| crystal | case | method | minimum V–Cl distance between central atom and ligand [Å] | largest V–Cl separation between centre and ligand [Å] | V–S distance [Å] | θ_min(Cl–V–Cl) [°] | maximum Cl-V-Cl angle [°] | smallest ∠(Cl–V–S) [°] |
|---|---|---|---|---|---|---|---|---|
| gaseous VCl3(SH)⁺ | singlet, cation of: trichloro(sulfanyl)vanadium | ωB97X-D3(BJ) | 2.040 | 2.058 | 2.124 | 109 | 113 | 104 |